{"formula": "Pt3Si", "sg": "Pnma", "case": "(001) surface, 11.0 Å film", "xc": "DFT (PBEsol)", "surface energy per unit area [J/m²]": 2.01}
{"formula": "SrCuBi", "sg": "Cmcm", "xc": "DFT (PBEsol)", "polycrystalline shear modulus in the Voigt-Reuss-Hill approximation [GPa]": 30.07, "Young's modulus E in the Hill approximation [GPa]": 74.18, "Poisson's ratio νH in the Hill approximation": 0.234, "longitudinal sound velocity vl (polycrystalline) [km s⁻¹]": 3.405, "transverse elastic wave velocity in the polycrystal [km s⁻¹]": 2.008, "θD from the mean sound velocity [K]": 221.5}
{"formula": "Y8SiAs4S3", "sg": "R-3m", "case": "Sb substituting for As (site 1 of 2), 1 in 8", "xc": "DFT (r2SCAN)", "unit-cell parameter a [angstrom]": 8.148, "c-axis lattice parameter [angstrom]": 19.90, "⟨dNN⟩ (dopant site, 6-fold coordination) [angstrom]": 2.990, "ΔV_atom/V_atom [%]": 1.447}
{"formula": "BaPbTiSnO6", "sg": "Pmmm", "xc": "GAM", "remark": "doubtful: the cell and its end members may not have kept one structure", "formation energy referenced to the P4/mmm phases of Ba2TiSnO6 and Pb2TiSnO6 [meV/atom]": 0.415}
{"formula": "Sc4Ge2O", "sg": "I4/mmm", "case": "Bi substituting for Ge, 1 in 10", "xc": "r²SCAN+SOC", "remark": "doubtful: it includes the strain energy of another functional's geometry", "substitution energy E_sub [eV]": 0.58}
{"formula": "Zr3Ti2C4N", "sg": "Imm2", "xc": "SCAN+rVV10", "remark": "doubtful: it includes the strain energy of another functional's geometry", "enthalpy of formation [eV/atom]": -1.20}
{"formula": "UCuO4", "sg": "P2_1/c", "xc": "DFT (PBEsol)", "enthalpy of formation [eV/atom]": -2.24}
{"formula": "Sc3Cu (010) surface", "sg": "Immm", "case": "d_slab = 7.1 Å", "xc": "vdW-DF2", "WF [eV]": 3.69}
{"formula": "cubic SrTiO3", "sg": "Pm-3m", "xc": "DFT (LDA)", "calculated largest eigenvalue gap in the neighborhood of the Fermi level [eV]": 1.728, "calculated energy gap between occupied and unoccupied states [eV]": 1.728, "experiment": "band gap 3.2 eV (cubic perovskite)"}
{"formula": "CsClF6 (11-20) surface", "sg": "R-3m", "case": "d_slab = 11.4 Å", "xc": "PBEsol+D3", "ionization potential (IP) [eV]": 7.50}
{"formula": "Ag3GaAl2", "sg": "Pmmn", "xc": "DFT (PBEsol)", "density of states within about 0.4 eV of the Fermi energy [states/eV per atom]": 0.240, "polycrystalline shear modulus in the Voigt-Reuss-Hill approximation [GPa]": 35.91, "Young's modulus E in the Hill approximation [GPa]": 96.32, "Poisson's ratio νH in the Hill approximation": 0.341, "longitudinal sound velocity vl (polycrystalline) [km s⁻¹]": 4.418, "transverse elastic wave velocity in the polycrystal [km s⁻¹]": 2.169}
{"formula": "Hf6RuGa2", "sg": "P-62m", "case": "cadmium-on-gallium substitution, 1 in every 6 substituted", "xc": "DFT (r2SCAN)", "unit-cell parameter a [angstrom]": 7.862, "c-axis lattice parameter [angstrom]": 3.329, "⟨dNN⟩ (dopant site, 11-fold coordination) [angstrom]": 3.053, "ΔV_atom/V_atom [%]": 1.161}